DFT results

Within r²SCAN, Co<sub>2</sub>ZrSi<sub>2</sub> in I4/mmm ((100)-plane biaxial strain: -1.5%) is found to have a c-axis length of 9.456 angstrom, a ρ of 6.761 g/cc, a ⟨d<sub>NN</sub>⟩ of 2.336 angstrom, a minimum first-shell coordination distance d<sub>min</sub> of Co of 2.202 angstrom, a longest Co bond length in the first coordination shell of 2.223 angstrom and an out-of-plane strain ε<sub>⊥</sub> for the (100) orientation of 1.130 %.